tetragonal LaOs2Si2 in I4/mmm / DFT (r2SCAN) / atomic volume 18.0 Å³/atom
Ti2C in Fd-3m, neutral O interstitial, 24-atom cell / DFT-PBEsol / density of electronic states g(E) within roughly 0.4 eV on either side of the Fermi level 0.508 states/eV per atom